Simulation summary

Task: estimate the RPBE result for regular zinc-oxygen bond near the interface of amorphous Al₂O₃ on amorphous InGa₃Zn₂O₈ (1.6 Å into the amorphous InGa3Zn2O8 from interface 1, total charge 0, reaction: Zn-O + H2 → Zn-H + H-O) (remark: one path at one site in one model; not checked against measurements).
Answer: formation energy of the initial state from the neutral site and gas-phase H₂ 1.24 eV, transition-state energy relative to the isolated neutral site and gas-phase H₂ 1.65 eV and final-state energy, EFS, with the bare neutral site and H₂ in the gas phase as the energy zero 1.52 eV